DFT results

According to RPBE//r2SCAN+rVV10, the reaction Al* + 3 F* + HNMe2(g) → Al vacancy + AlF2(NMe2)(g) + HF(g) at a top Al atom (originally bonded to 5 F) on AlF3 in the amorphous phase (1.39 nm² surface cell) (remark: r2SCAN+rVV10 missed its lab check on which materials etch; one site of one small amorphous model) has an energy change of the overall reaction per etched atom of 3.35 eV.

At the rev-vdW-DF2//r2SCAN+rVV10 level, the reaction Ni* + 2 Cl* + pyridine(g) → Ni vacancy + NiCl2(py)(g) (py = pyridine) at a top Ni atom (originally bonded to 5 Cl) on (10-14)-oriented NiCl2 surface (1.44 nm² surface cell) (remark: not checked against measurements) shows an energy change of the overall reaction per etched atom of 1.56 eV.

At the RPBE//r2SCAN+rVV10 level, the etch reaction TiO2(s) + 4 Hhfac(g) → Ti(hfac)4(g) + 2 H2O(g) of TiO2(s) (space group P42/mnm) (remark: only r2SCAN+rVV10 has a lab check's verdict) shows an energy change of the overall reaction per etched atom of 0.75 eV.

At the r2SCAN+rVV10 level, the etch reaction GaF3(s) + 3 CH4(g) → Ga(CH3)3(g) + 3 HF(g) of GaF3(s) (space group R-3c) shows an energy change of the overall reaction per etched atom of 5.96 eV.

According to r2SCAN+rVV10, the reaction Al* + 3 F* + 3 C2H6(g) → Al vacancy + Al(C2H5)3(g) + 3 HF(g) at a top Al atom (originally bonded to 3 O and 3 F) on fluorinated α-Al2O3(0001) with 15.3 F/nm² (1.37 nm² surface cell) (remark: this method missed its lab check on which materials etch) has an energy change of the overall reaction per etched atom of 11.12 eV.

According to rev-vdW-DF2//r2SCAN+rVV10, the etch reaction HfO2(s) + 4 Htfac(g) → Hf(tfac)4(g) + 2 H2O(g) (tfac = trifluoroacetylacetonate) of HfO2(s) (space group P21/c) (remark: only r2SCAN+rVV10 has a lab check's verdict) has an energy change of the overall reaction per etched atom of -0.19 eV.

At the ωB97M-V//r2SCAN+rVV10 level, the etch reaction LaF3(s) + N2H4(g) → LaF3(N2H4)(g) of LaF3(s) (space group P-3c1) (remark: only r2SCAN+rVV10 has a lab check's verdict) shows an energy change of the overall reaction per etched atom of 3.63 eV.

At the rev-vdW-DF2//r2SCAN+rVV10 level, the reaction Hf* + 4 F* + 2 Hhfac(g) → HfF2(hfac)2(g) + 2 HF(g) at the added Hf atom (originally bonded to 6 F) on HfF4(100) with an extra HfF4 formula unit (1.52 nm² surface cell) (remark: r2SCAN+rVV10 missed its lab check on which materials etch) shows an energy change of the overall reaction per etched atom of 1.09 eV.

According to r2SCAN+rVV10, the reaction Zr* + 4 F* + 2 Si(CH3)3(OCH3)(g) → Zr vacancy + ZrF2(OCH3)2(g) + 2 SiF(CH3)3(g) at a top Zr atom (originally bonded to 6 F) on (-111)-oriented β-ZrF4 surface (1.80 nm² surface cell) (remark: this method missed its lab check on which materials etch) has an energy change of the overall reaction per etched atom of 2.49 eV.

According to ωB97M-V//r2SCAN+rVV10, the reaction Hf* + 4 F* + Zn(C2H5)2(g) → Hf vacancy + HfF3(C2H5)(g) + ZnF(C2H5)(g) at a top Hf atom (originally bonded to 5 F and 1 O) on amorphous HfO2 with 6.7 F per nm² (1.19 nm² cell) (remark: r2SCAN+rVV10 missed its lab check on which materials etch; one patch of a glass that a learned potential made; the surface is metastable, as it has a lower form) has an energy change of the overall reaction per etched atom of 5.53 eV.

At the rev-vdW-DF2//r2SCAN+rVV10 level, the reaction Ga* + 3 CH3OH(g) → Ga vacancy holding 3 H + Ga(OCH3)3(g) at a top Ga atom (originally bonded to 3 O) on bare β-Ga2O3(010) (1.37 nm² cell) (remark: r2SCAN+rVV10 missed its lab check on which materials etch; the surface is metastable, as it has a lower form) shows an energy change of the overall reaction per etched atom of -1.88 eV.

At the HSE06-D3(BJ)//r2SCAN+rVV10 level, the reaction Hf* + 4 F* + SiCl4(g) → Hf vacancy + HfF3Cl(g) + SiFCl3(g) at a top Hf atom (originally bonded to 6 F) on HfF4 in the amorphous phase (1.39 nm² surface cell) (remark: r2SCAN+rVV10 missed its lab check on which materials etch; one site of one small amorphous model) shows an energy change of the overall reaction per etched atom of 2.41 eV.

According to ωB97M-V//r2SCAN+rVV10, the etch reaction YF3(s) + 3 H2(g) → YH3(g) + 3 HF(g) of YF3(s) (space group Pnma) (remark: only r2SCAN+rVV10 has a lab check's verdict) has an energy change of the overall reaction per etched atom of 11.93 eV.

At the r2SCAN+rVV10 level, the reaction Zn* + 2 F* + 2 SiBr4(g) → Zn vacancy + ZnBr2(g) + 2 SiFBr3(g) at a top Zn atom (originally bonded to 4 F and 1 O) on fluorinated wz-ZnO(10-10), 11.9 F nm⁻² (1.34 nm² surface cell) (remark: this method missed its lab check on which materials etch; the surface is metastable, as it has a lower form) shows an energy change of the overall reaction per etched atom of 0.01 eV.

According to rev-vdW-DF2//r2SCAN+rVV10, the reaction In* + 3 F* + C2H6(g) → In vacancy + InF2(C2H5)(g) + HF(g) at a top In atom (originally bonded to 3 O and 3 F) on fluorinated bixbyite In2O3(111), with 3.4 F per nm² (1.78 nm² cell) (remark: r2SCAN+rVV10 missed its lab check on which materials etch) has an energy change of the overall reaction per etched atom of 5.89 eV.

According to r2SCAN+rVV10, the etch reaction CaF2(s) + CH4(g) → CaF(CH3)(g) + HF(g) of CaF2(s) (space group Fm-3m) has an energy change of the overall reaction per etched atom of 7.40 eV.